According to hybrid DFT (HSE06), Ba$_{2}$SiP$_{4}$ in I$\bar{4}$2d, tetragonal has a calculated E$_{gap}$ of 1.57 eV. According to r²SCAN+D4, SiS2OF6 in P1 has a minimum directional electron effective mass of 2.73 m₀, a conduction-band density of states effective mass of 8.17 m₀, an energy separation to the next conduction band at the CBM of 0.80 eV, a minimum CB to CB+1 separation ΔE$_{min}$ around the CBM of 0.69 eV, a lowest hole effective mass in any crystal direction of 5.17 m₀ and a valence-band DOS effective mass of 10.18 m₀. According to r²SCAN+D3, MgVO$_{2}$(OH)$_{2}$ in P2$_{1}$2$_{1}$2, orthorhombic has a largest atom-resolved magnetic moment of 0.84 μB, a magnetization of 0.18 T and a magnetic energy difference ΔE = E$_{other}$ − E$_{FM}$ (lowest-energy other order) of 0.0 meV per magnetic atom. At the DFT-PBE level, KSnF$_{5}$ in P6$_{3}$/mmc, hexagonal shows a calculated minimum direct band gap of 5.02 eV. According to r²SCAN+rVV10, TlAgCdSe$_{2}$ in P2/m, monoclinic has a shear elastic modulus of 11 GPa and a modulus of elasticity of 31 GPa. At the r²SCAN+U level, Mn2SnO6 in P42/mnm shows a calculated minimum direct band gap of 1.12 eV. According to DFT-PBE, CsCdI$_{3}$ (cesium cadmium triiodide) in P6$_{3}$/mmc, hexagonal has a crystal density of 4.54 g/cc, a formation energy with respect to competing phases of 40 meV/atom and a cohesive energy E$_{c}$ of 2.07 eV atom⁻¹. At the DFT (r2SCAN) level, TiMoBe$_{4}$ in F$\bar{4}$3m, cubic shows a crystal density of 4.69 g/cc, a formation energy with respect to competing phases of 39 meV/atom, a cohesive energy E$_{c}$ of 4.51 eV atom⁻¹ and a density of states at the Fermi level of 0.49 per eV per atom.